Simulation summary

1. K2BiInI6 in R3: r2SCAN+rVV10 energy above hull 54 meV/atom, cohesive energy 2.53 eV/atom, density 4.24 g/cm³, formation energy with spin-orbit coupling -0.917 eV/atom